Computed values

## SrPtSn2Si (space group I4mm), on the lattice of BaPtSn2Si
MS1 results
calculated band gap: 0.00 eV

## Pb₃Bi₂Se₆ (space group R3̄m)
SCAN+rVV10 results
volume: 28.9 Å³/atom

## ordered GaP₀.₂₅As₀.₅Sb₀.₂₅ (space group I4̄), under uniaxial strain of -2% in the [110] direction
LC-ωPBE results
lowest optical phonon at the zone centre (negative if imaginary): 89.56 cm⁻¹

## HfNi₂Si₂ (space group I4/mmm)
N12 results
density of states within about 0.2 eV of the Fermi level: 0.487 states/eV per atom

## Ca3WO6 (space group P21/c)
HSE06 results
lowest optical phonon at the zone centre (negative if imaginary): 77.29 cm⁻¹

## CdMgZnTe₃ (space group Cc)
GGA-PBEsol results
static dielectric constant: 10.2

## Na2InSbIBr5 (space group P1)
HSE06 results
calculated smallest direct gap: 2.367 eV

## Hf₃C₂ (space group R3m)
GGA-PBEsol results
density: 12.70 g/cm³
mean distance to the nearest neighbour: 2.233 Å
lattice constant a: 3.273 Å
lattice constant c: 23.66 Å
mean distance from the Hf site to its first shell of neighbours: 2.276 Å